Computed values

1. Y<sub>2</sub>SiSe [P4/mmm], in the unit cell of Sc<sub>2</sub>SiSe: HISS+SOC density of states within about 0.2 eV of the Fermi level 0.137 states/eV per atom
2. In<sub>2</sub>Al<sub>2</sub>PBi<sub>3</sub> [P-4m2]: PBEsol (remark: without LO-TO splitting) highest zone-center phonon 304 cm⁻¹
3. Ti<sub>2</sub>TaRe<sub>3</sub> [P3m1]: r2SCAN resistivity times mean free path, ρλ (along c) 11.96 10⁻¹⁶ Ω m²
4. PbH<sub>2</sub>CdO<sub>2</sub>Cl<sub>2</sub> [P3m1]: PBEsol lowest optical phonon at the zone centre (negative if imaginary) 34.37 cm⁻¹, mean electronic relative permittivity 4.283, long-wavelength refractive index (mean over directions) 2.070, birefringence (extraordinary less ordinary index) -0.053
5. Ni<sub>2</sub>B [I4/mcm]: HSE06 (remark: without LO-TO splitting) highest zone-center phonon 459 cm⁻¹
6. SrScInSnO<sub>6</sub> [R3]: PBEsol shear modulus (Hill average) 61.02 GPa, Young's modulus (Hill average) 160.4 GPa, elastic constant C11 251.6 GPa, elastic constant C12 119.9 GPa, elastic constant C13 91.91 GPa
7. AgPbCl<sub>3</sub> [Pm]: HSEsol volume 31.7 Å³ per atom
8. MgCd<sub>4</sub>S<sub>2</sub>Se<sub>3</sub> [R3m]: PET-OMat-S (machine-learned potential) bulk modulus 48 GPa
9. Al4Te2SeS [R3m]: r2SCAN+D3(BJ) formation energy -0.62 eV per atom
10. Bi<sub>4</sub>Te<sub>4</sub>SeS [P2/m], in the unit cell of Sn<sub>4</sub>Te<sub>4</sub>SeS: LDA (VWN) calculated band gap 0.00 eV
11. AgHg<sub>2</sub>AlSe<sub>3</sub>S [Cm]: GW (G0W0@r2SCAN) calculated smallest direct gap 1.033 eV
12. Cu<sub>2</sub>InBS<sub>4</sub> [I-4]: CAM-B3LYP calculated band gap 5.25 eV
13. SiSn [P-6m2], (0001) plane strained biaxially by +1.6%: B3PW91 volume 27.9 Å³ per atom
14. Ca<sub>2</sub>PdAu [Fm-3m]: OFR2 volume 22.0 Å³ per atom
15. KAg<sub>2</sub>PO<sub>3</sub>S [Cm]: r2SCAN lowest optical phonon at the zone centre (negative if imaginary) 12.83 cm⁻¹, mean electronic relative permittivity 4.186, long-wavelength refractive index (mean over directions) 2.046
16. Cs<sub>2</sub>CaCd<sub>2</sub>S<sub>4</sub> [C2/m]: r2SCAN formation energy -1.42 eV per atom